First-principles data

the aqueous cleavage of the Si-O bond of Si(OH)3-OH by water (helped by ethylenediamine), 3 further explicit waters, etchant at 1 mol/L, associative path; ωB97M-V/SMD//B3LYP-D4 (remark: this method missed its lab check); electronic energy of the reactant complex relative to the separated reactants: -66.6 kJ/mol; electronic energy of the first transition state relative to the separated reactants (Si-O forms and H transfer): -12.7 kJ/mol; electronic energy of the intermediate relative to the separated reactants (adduct): -45.9 kJ/mol; electronic energy of the second transition state relative to the separated reactants (Si-O breaks and 2 H transfers): -11.1 kJ/mol; electronic energy of the product complex relative to the separated reactants: -62.6 kJ/mol